First-principles data

| formula | space group | system | theory | perpendicular strain ε⊥ along the (0001) normal [%] |
|---|---|---|---|---|
| α-Si3N4 | - | +0.5% (0001) biaxial strain | DFT-PBEsol | -0.282 |
| Ce2ZrO6 | P-3m1 | +1.6% biaxial strain in the (0001) plane | DFT-PBE | -1.756 |
| anti-CdCl2-type Cs2O | - | -1.5% (0001) biaxial strain | DFT-PBEsol | 1.638 |
| InSbSe2Te | R3m, #160 | -1% (0001) biaxial strain | PBE+D3(BJ) | 1.164 |
| rhombohedral NdOF | - | -3% (0001) biaxial strain | DFT-PBEsol | 3.110 |
| ZnSe | R3m, #160 | +1.5% (0001) biaxial strain | DFT-PBEsol | -0.949 |
| MnSbS3 | R-3 | -2.4% biaxial strain in the (0001) plane | rVV10 | 2.108 |
| CoNiSi4 | R-3m | -2% biaxial strain in the (0001) plane | DFT-r2SCAN | 1.239 |
| BiSbSTe2 | R3m, #160 | +2.4% (0001) biaxial strain | PBE+D3(BJ) | -2.783 |
| ZnCdO2 | R3m, #160 | +1% (0001) biaxial strain | DFT-PBEsol | -0.898 |
| TaTi2C2Si | P6_3mc, #186 | +0.75% (0001) biaxial strain | DFT-PBE | -0.640 |
| GeSi7 | R3m, #160 | +1.6% (0001) biaxial strain | DFT-PBEsol | -0.683 |